Calculated properties

near-interface V_O at the cation-terminated In$_{0.5}$Ga$_{0.5}$As(001)/Al$_2$O$_3$ interface, interface 1 (cation-terminated upper (001) face of In$_{0.5}$Ga$_{0.5}$As under Al$_2$O$_3$), 0.1 Å into In$_{0.5}$Ga$_{0.5}$As by HISS (remark: one site in one model; shallow levels aren't counted) → stable charge state q for E$_F$ anywhere in the In$_{0.5}$Ga$_{0.5}$As band gap 0.00 e